Simulation summary

Formula	Symmetry	Case	Method	Remark	Mean distance between the Al site and its first-shell neighbors [Å]
trigonal Al3NAsSb	P3m1, no. 156	-	DFT-PBEsol	doubtful: the result may have an error that comes from the set-up or the analysis	2.371
orthorhombic Al4NP2As	Amm2, no. 38	at 8 GPa	DFT-PBEsol	doubtful: the result may have an error that comes from the set-up or the analysis	2.179
TiCoNi2Al4	Pm	-	DFT-PBEsol	-	2.661
monoclinic ScAl3O6	Cm, no. 8	-	DFT (r2SCAN)	-	1.892